We ran HSE on substitutional Pd on the Si site in 4H-silicon carbide (4H polytype, charge -1, spin 3/2, on the hexagonal site of Si, about C3v symmetry, nucleus: Si with 4 C at 1.83 to 1.90 Å, 3.09 Å from the atom with the most spin, mean of 6 alike) and found that its spin-up minus spin-down electron count in the atom's Voronoi cell is 0.023 electrons, its p-projected spin magnetization within the atom's PAW sphere is -0.002 electrons and its Nd↑ − Nd↓ in the atom's PAW sphere is 0.011 electrons.